Crystal & Symmetry & System & Method & Excess relaxation volume of the pair over the two separated defects combined [Å^3] & Largest displacement among the host lattice atoms [Å] & net Bader charge of titanium [e] & Minimum Ti-Mo distance [Å] & off-center displacement of Ti [Å] & net Bader charge of phosphorus [e] \\
\hline
cubic Mo & #229 & substitutional Ti-P pair (both on Mo sites), 108-site supercell, 4.46 Å apart, on lattice sites 4.46 Å apart, sharing 2 host neighbours & r²SCAN & 0.0 & 0.02 & 1.22 & 2.74 & 0.00 & -1.02 \\